When Ta4ReTe10 (Cm, monoclinic) is calculated with optPBE-vdW, the N(E) within ~0.4 eV of EF is 0.526 states/eV per atom.